DFT results

Task: estimate the PBE0-D4//rev-vdW-DF2 result for solid C9H21O3Sb (SMILES CC(C)[O][Sb]([O]C(C)C)[O]C(C)C) (molecular crystal, space group Pbca, 8 formula units per primitive cell) (remark: the same calculation in rev-vdW-DF2 missed its lab check on differences between like compounds).
Answer: static energy of sublimation ΔE$_{sub}$, phonons and molecular vibrations excluded 95.9 kJ mol⁻¹, enthalpy of sublimation at 298 K, estimated as the static sublimation energy minus 2RT 90.9 kJ mol⁻¹ and static sublimation energy (D4 dispersion term only) 90.2 kJ mol⁻¹